| crystal | space group | case | theory | remark | result |
|---|---|---|---|---|---|
| organosilicate glass (SiCOH) with two methyl groups to three Si (modelled as Si27C18O45H54) | - | reaction Si-CH3 + HBr → Si-Br + CH4 of one molecule with one Si-CH3 bond, at one 1.84 Å bond picked as typical, with the attacked Si bonded to 3 O and 1 C, and the leaving C to 3 H and 1 Si at angles of 110°, 112° and 112° to the bond | PBE0-D3(BJ) on r2SCAN+rVV10 geometries | the same calculation in r2SCAN+rVV10 missed its lab check on reaction energies; the glass is a bond-switching model | final-state energy relative to the free reactant molecule and pristine glass (by-product in the gas phase, negative if exoergic) -1.00 eV |
| beta-silicon nitride | P63/m | As_Si, N↑ − N↓ equivalent to 1 μB at q = 0 and 0 μB at q = -1, higher-lying local minimum at q = -1 | HISS + one-dimensional multiphonon theory with HSE06 coupling | one charge is never the lowest (negative U); one vibration describes it poorly; from an extrapolated curve; other routes probably dominate; depends on where the coupling is taken; such values missed their lab check badly, and real capture can be far faster | σ_p(T = 300 K) for direct multiphonon capture of a hole at a defect of charge -1 5.1e-24 cm² |
| slab model of the monoclinic HfO2 (100) surface (P21/c, free-standing, 6 cation layers) | - | adsorbate density 4 H2O/27 Å² on each face | r2SCAN+rVV10 | not checked against measurements | percentage change from bulk in the separation of cation layers 1 and 2 (labelled from the surface inwards, mean of upper and lower faces) 0.2 %; percentage change from bulk in the separation of cation layers 2 and 3 (labelled from the surface inwards, mean of upper and lower faces) 0.0 %; percentage change from bulk in the separation of cation layers 3 and 4 (labelled from the surface inwards, mean of upper and lower faces) 0.1 % |
| a free-standing (011) film of 8 cation layers cut from polar orthorhombic (Pca21) ZrO2 | - | polar axis c, with 3 HF taken up on each face per 38 Å² cell | r2SCAN+rVV10 | not checked against measurements | relative change in interlayer spacing from the bulk value for cation layers 7 and 8 (layer 1 at the positive face of the polarisation) -2.3 % |